Simulation summary

A neutral Ni-on-Co antisite in HfCoNiSi2 (I-4m2) (25-atom cell) was studied in PBEsol, where its near-Fermi-level density of states (DOS, window half-width ≈ 0.4 eV) equals 0.628 states/eV per atom, its spin polarization near the Fermi level equals -0.90 %, its total spin moment m_s of the cell equals 1.589 Bohr magnetons and its maximum local spin moment equals 0.246 Bohr magnetons.
Within PBE+D3(BJ), the (11-20) surface of SrCaSTe (R3m) (8.8 Å film) (remark: doubtful: it includes the strain energy of another functional's geometry) is found to have a surface energy of 0.82 J/m².
A (101)-oriented surface of Mn2B (I4/mcm) (6.4 Å film) was studied in PBE (remark: doubtful), where its near-Fermi-level density of states (DOS, window half-width ≈ 0.2 eV) equals 1.332 states/eV per atom.
A (100)-oriented surface of BiSrO2I (Cmcm) (5.9 Å film) was studied in r²SCAN+D3(BJ), where its electron affinity (EA) equals 3.42 eV.
Within HSE06, In2GaAlO6 (P-6m2) is found to have a computed largest energy gap near the Fermi level of 3.515 eV and a computed E_gap (HOMO-LUMO) of 3.515 eV.
Within PBEsol, Ge3Si (R3m) is found to have a volume per atom of 22.2 Å3/atom.
A (100)-oriented surface of NiPtGeSi (Pmn2_1) (7.0 Å film) was studied in MACE-MPA-0 (machine-learned potential), where its surface energy equals 1.34 J/m².
PbCsICl2 (P4/mmm) was studied in GW (G₀W₀@PBE), where its computed E_g equals 2.64 eV.